Computed values

## hydroxylated monoclinic ZrO2(-111), with 2.3 terminal OH, 2.3 bridging OH and 2.3 H2O per nm², recoil ejection of H2O from the surface, center-of-mass impulse on H2O along the outward normal, with its O atom 0.23 Å below the highest atom and 1 O-Zr bond to the substrate, cell area 1.33 nm², T = 0 K
r2SCAN molecular dynamics results
remark: not checked against measurements; may be off, as the trajectory didn't conserve energy well
estimated outward translational kinetic energy of emitted H2O far from the surface, given a recoil of 1.494 eV: 0.06 eV